DFT results

Calculations on PbTaNbV2O11 [R3m] with r²SCAN (remark: doubtful: the cell and its end members may not have kept one structure) yield an excess enthalpy over a mechanical mixture of R-3m PbTa2V2O11 and R-3m PbNb2V2O11 of -1.336 meV atom⁻¹.